Calculated properties

crystal & symmetry & theory & remark & result \\
\hline
Ba3Ca3BiSb2H3 & R32 & DFT (PBEsol) & doubtful & mean electronic relative permittivity 9.093; long-wavelength refractive index (mean over directions) 3.015 \\
Cd$_{2}$Te$_{3}$Zn & P3m1 & DFT (PBEsol) & doubtful & mean electronic relative permittivity 9.176; long-wavelength refractive index (mean over directions) 3.029 \\
CN$_{6}$Si$_{2}$Y$_{2}$ & Immm & DFT (r2SCAN) & - & mean electronic relative permittivity 4.946; long-wavelength refractive index (mean over directions) 2.224 \\
At$_{4}$Ca$_{4}$ClF$_{3}$ & I$\bar{4}$2m & r2SCAN+D3(BJ)-ATM & - & mean electronic relative permittivity 4.015; long-wavelength refractive index (mean over directions) 2.004; birefringence (extraordinary less ordinary index) -0.142 \\